DFT results

With r²SCAN+rVV10, we obtain for Rb2TlSbSe3 [P2_13] a theoretical density of 5.05 g cm⁻³, an energy above the convex hull of competing phases of -2 meV per atom and an E_coh of 3.02 eV atom⁻¹.
Calculations on lithium tetrafluoroborate (LiBF4) [Cmcm] with r²SCAN+rVV10 yield a theoretical density of 2.68 g cm⁻³, an energy above the convex hull of competing phases of -86 meV per atom and an E_coh of 5.12 eV atom⁻¹. Experimentally, LiBF4 (orthorhombic) has a density of 1.967 g/cm³.
With r2SCAN, we obtain for InZrTaN4 [Ima2] a theoretical density of 7.91 g cm⁻³ and an E_coh of 6.14 eV atom⁻¹.
Calculations on tungsten diselenide (WSe2) [P-6m2] with r²SCAN+rVV10 yield a theoretical density of 8.39 g cm⁻³, an energy above the convex hull of competing phases of 27 meV per atom and an E_coh of 5.19 eV atom⁻¹. In experiments on WSe2 (P63/mmc), the density is 9.32 g/cm³ and the cohesive energy is 5.13 eV per atom (heats of formation).
Calculations on ScFe2Ir5 [I4/mmm] with r2SCAN yield a theoretical density of 16.36 g cm⁻³, an energy above the convex hull of competing phases of 35 meV per atom, an E_coh of 6.52 eV atom⁻¹ and a DOS at the Fermi level of 0.62 per eV per atom.
With r2SCAN, we obtain for K3TbCl6 [R3] a theoretical density of 2.47 g cm⁻³ and an energy above the convex hull of competing phases of 20 meV per atom.
Calculations on Rh2H3 [P-3m1] with r2SCAN yield a theoretical density of 9.50 g cm⁻³, an energy above the convex hull of competing phases of 80 meV per atom, an E_coh of 3.52 eV atom⁻¹ and a DOS at the Fermi level of 0.58 per eV per atom.
Calculations on VGaAl2 [I-4m2] with r2SCAN yield a theoretical density of 5.08 g cm⁻³, an E_coh of 3.98 eV atom⁻¹ and a DOS at the Fermi level of 0.167 per eV per atom.
With r2SCAN, we obtain for LaRhP [I41md] a theoretical density of 7.32 g cm⁻³, an energy above the convex hull of competing phases of -19 meV per atom and a DOS at the Fermi level of 0.53 per eV per atom.
With r2SCAN, we obtain for LaRuSi [P4/nmm] a theoretical density of 6.86 g cm⁻³, an energy above the convex hull of competing phases of -37 meV per atom and a DOS at the Fermi level of 0.72 per eV per atom.
With r²SCAN+rVV10, we obtain for Na5Bi4 [I4/mmm] a theoretical density of 6.08 g cm⁻³, an energy above the convex hull of competing phases of 67 meV per atom, an E_coh of 2.11 eV atom⁻¹ and a DOS at the Fermi level of 0.34 per eV per atom.
Calculations on PtCu [P-6m2] with r2SCAN yield a theoretical density of 15.72 g cm⁻³, an energy above the convex hull of competing phases of 23 meV per atom, an E_coh of 4.95 eV atom⁻¹ and a DOS at the Fermi level of 0.39 per eV per atom. In the lab, PtCu (hongshiite, R-3m) shows a density of 15.63 g/cm³.
Calculations on NbNBr2 [P2_1/m] with r²SCAN+D4 yield a theoretical density of 3.91 g cm⁻³ and an energy above the convex hull of competing phases of 20 meV per atom.
Calculations on LaIrSn [P-62m] with r2SCAN yield a theoretical density of 10.80 g cm⁻³, an energy above the convex hull of competing phases of -57 meV per atom, an E_coh of 5.66 eV atom⁻¹ and a DOS at the Fermi level of 0.70 per eV per atom.
Calculations on CaGa3 [Cmcm] with r²SCAN+rVV10 yield a theoretical density of 5.05 g cm⁻³, an energy above the convex hull of competing phases of 1 meV per atom, an E_coh of 3.32 eV atom⁻¹ and a DOS at the Fermi level of 0.25 per eV per atom.
Calculations on NaPd3Tl5 [P6/mmm] with r2SCAN yield a theoretical density of 10.38 g cm⁻³, an energy above the convex hull of competing phases of 34 meV per atom, an E_coh of 2.81 eV atom⁻¹ and a DOS at the Fermi level of 0.43 per eV per atom.
With r2SCAN, we obtain for Al2WN4 [Fd-3m] a theoretical density of 6.93 g cm⁻³, an energy above the convex hull of competing phases of 111 meV per atom and an E_coh of 5.92 eV atom⁻¹.
Calculations on KLaGeSe4 [P2_1] with r2SCAN yield a theoretical density of 4.40 g cm⁻³, an energy above the convex hull of competing phases of -32 meV per atom and an E_coh of 4.08 eV atom⁻¹.
Calculations on MgAl [Pm-3m] with r2SCAN yield a theoretical density of 2.26 g cm⁻³, an energy above the convex hull of competing phases of 92 meV per atom, an E_coh of 2.58 eV atom⁻¹ and a DOS at the Fermi level of 0.34 per eV per atom.
With PBEsol, we obtain for La3RhIn5 [P-62m] a theoretical density of 7.83 g cm⁻³ and a DOS at the Fermi level of 0.59 per eV per atom.
With r2SCAN, we obtain for LiPdH3 [P6/mmm] a theoretical density of 4.16 g cm⁻³, an E_coh of 2.78 eV atom⁻¹ and a DOS at the Fermi level of 0.079 per eV per atom.
Calculations on Cs2InGaBr6 [Fm-3m] with r²SCAN+rVV10 yield a theoretical density of 4.50 g cm⁻³, an energy above the convex hull of competing phases of 70 meV per atom and an E_coh of 2.97 eV atom⁻¹.
With r²SCAN+rVV10, we obtain for HgCrO4 [I41/amd] a theoretical density of 6.58 g cm⁻³, an energy above the convex hull of competing phases of 49 meV per atom and an E_coh of 3.95 eV atom⁻¹. As measured, HgCrO4 (monoclinic) has a density of 6.06 g/cm³ (298 K).
With r²SCAN+U, we obtain for elpasolite Cs2KCoF6 (no spin) a theoretical density of 4.54 g cm⁻³.
With r²SCAN+rVV10, we obtain for Pb2SeI2 [P-3m1] a theoretical density of 6.78 g cm⁻³, an energy above the convex hull of competing phases of 8 meV per atom and an E_coh of 3.06 eV atom⁻¹.
Calculations on KAu2Cd3Sb [P4/nmm] with r²SCAN+rVV10 yield a theoretical density of 8.90 g cm⁻³, an energy above the convex hull of competing phases of 61 meV per atom, an E_coh of 2.48 eV atom⁻¹ and a DOS at the Fermi level of 0.21 per eV per atom.
With r²SCAN+rVV10, we obtain for PbAcSnF7 [R3m] a theoretical density of 7.40 g cm⁻³, an energy above the convex hull of competing phases of 52 meV per atom and an E_coh of 4.98 eV atom⁻¹.
With r²SCAN+rVV10, we obtain for Sr3Ag2 [R-3] a theoretical density of 4.55 g cm⁻³, an energy above the convex hull of competing phases of -1 meV per atom, an E_coh of 2.65 eV atom⁻¹ and a DOS at the Fermi level of 0.64 per eV per atom.
With r2SCAN, we obtain for CsKWO4 [Cmcm] a theoretical density of 4.55 g cm⁻³, an energy above the convex hull of competing phases of 20 meV per atom and an E_coh of 5.34 eV atom⁻¹.
With r²SCAN+rVV10, we obtain for NbS2Br2 [C2/m] a theoretical density of 4.33 g cm⁻³, an energy above the convex hull of competing phases of -52 meV per atom and an E_coh of 4.19 eV atom⁻¹.
Calculations on LiMgPtGe [F-43m] with PBEsol yield a theoretical density of 8.39 g cm⁻³ and a DOS at the Fermi level of 0.30 per eV per atom.
Calculations on Cu2GaAlSe4 [I-4] with r2SCAN yield a theoretical density of 5.16 g cm⁻³, an energy above the convex hull of competing phases of 1 meV per atom and an E_coh of 3.70 eV atom⁻¹.